Calculated properties

pristine Pt(111), ordered monolayer of the carboxylic acid C13H10O2 (R-COOH → RCOO* + ½ H2, R = biphenyl-4-yl), 2-molecule cell, 5 molecules/nm² by rev-vdW-DF2 -> mean number of bonds to the surface 2 per molecule, mean bond length from the molecule's O to the surface's Pt 2.12 Å